| formula | symmetry | case | theory | remark | result |
|---|---|---|---|---|---|
| orthorhombic ZrTaN3(001) | Pnma | - | r2SCAN | - | surface energy per unit area 1.90 J m-2 |
| orthorhombic Ti4MoNi3 | Pmm2 | - | r2SCAN | - | mean atomic volume 14.3 Å³/atom |
| orthorhombic Ti4GaB6 | Pmmm | - | r2SCAN | - | theoretical VBM–CBM gap 0.00 eV |
| Co2VO5 | C2/c | - | r2SCAN+U | - | mean atomic volume 11.6 Å³/atom |
| rhombohedral Ba6Ni5O15 | R32 | - | r2SCAN+U | - | mean atomic volume 13.9 Å³/atom |
| BaCoTe3 | P4mm | - | r2SCAN | - | E_f -0.75 eV atom⁻¹ |
| tetragonal Li7O3 | P4/nmm | - | r2SCAN | - | net magnetic moment μ 0.00 Bohr magnetons per atom |
| Bi3AsTe3 | P21/m | - | r2SCAN+D4 | - | net magnetic moment μ 0.00 Bohr magnetons per atom |
| orthorhombic Sr3B14F6 | Cmcm | - | a learned potential, on a structure that the potential relaxed and DFT didn't | - | equilibrium volume V0 from ML force field relaxation only (no DFT relaxation) 10.94 Å³/atom; MLIP formation energy (MLIP-relaxed structure, no DFT relaxation) -1.485 eV atom⁻¹; MLP-predicted formation energy with respect to competing phases for a structure relaxed by the MLP only, without DFT 184 meV/atom |
| hexagonal BiV3O6 | P6_3/mcm | - | r2SCAN+U+rVV10 | - | E_f -2.04 eV atom⁻¹ |
| monoclinic CaPt3P2F2 | C2/m | - | r2SCAN | - | mean atomic volume 16.1 Å³/atom |
| monoclinic PbCrO4(110) | P2_1/c | no spin | r2SCAN+rVV10 | - | valence band maximum below the vacuum level 7.47 eV |
| monoclinic Cu2MoTe5 | P2 | - | r2SCAN+rVV10 | - | calculated density 5.94 g/cm^3; energy relative to the most stable decomposition products 71 meV/atom; atomisation energy per atom 3.43 eV atom⁻¹ |
| Sr2Pr2FeGa2ReO12 | C2/c | - | r2SCAN | 4f moments left out | net magnetic moment μ 0.00 Bohr magnetons per atom |
| triclinic BaMoO3F2 | P-1 | - | HSE06 | - | net magnetic moment μ 0.00 Bohr magnetons per atom |
| monoclinic Co2Ru5 | C2/m | - | r2SCAN | - | mean atomic volume 12.8 Å³/atom |
| orthorhombic WNiCu2 | Pmc2_1 | - | r2SCAN | - | net magnetic moment μ 0.00 Bohr magnetons per atom |
| Na2OsF7 | P1 | - | r2SCAN | - | E_f -2.45 eV atom⁻¹ |
| orthorhombic Hf2Si(100) | Fddd | - | r2SCAN | - | surface energy per unit area 2.30 J m-2 |
| triclinic YVI5 | P-1 | - | r2SCAN+U+rVV10 | - | E_f -1.24 eV atom⁻¹ |
| orthorhombic CoBeB | Pna2_1 | - | r2SCAN | - | calculated density 5.67 g/cm^3; energy relative to the most stable decomposition products 163 meV/atom; atomisation energy per atom 5.02 eV atom⁻¹; electronic DOS g(EF) 0.10 per eV per atom |
| cubic MgIn2S4 | Fd-3m | - | TASK | - | theoretical difference between the minimum direct gap and the fundamental gap with the TASK functional 0.00 eV |
| VSe5 | C2 | - | HSE06 | - | theoretical VBM–CBM gap 1.56 eV |
| AlNbIrTe5 | P21/m | - | r2SCAN+rVV10 | - | mean atomic volume 27.7 Å³/atom |